Formula & Symmetry & System & Theory & Remark & ²⁷Al nuclear quadrupole coupling constant (NQCC) [MHz] & Spin density integrated over the atom's Voronoi cell [electrons] \\
\hline
sapphire (aluminum(III) oxide) & - & copper-nitrogen pair (Cuᵢ–N_O), charge -1, spin 1/2, about C1 symmetry, nucleus: Al with 5 O at 1.79 to 2.08 Å and 1 Cu at 2.12 Å, with the most spin & r2SCAN on HSE06 geometries & this charge is never the stable one & -19.5 & 0.243 \\
wurtzite AlN & P63mc & Hf on Al's site next to Zr on Al's site, charge +1, spin 1/2, about C1 symmetry, nucleus: Al with 4 N at 1.88 to 1.90 Å, 5.43 Å from the atom with the most spin, mean of 2 alike & PBEsol on HSE06 geometries & - & 2.56 & 0.004 \\